Tl2ZnF4 (I4/mmm), -2% biaxial strain in the (001) plane by HSE06+BSE → median ħω of optical transitions 6.485 eV
AlBiO3 (C2/m), +2% biaxial strain in the (001) plane by DFT (PBEsol) → theoretical minimum direct band gap 2.925 eV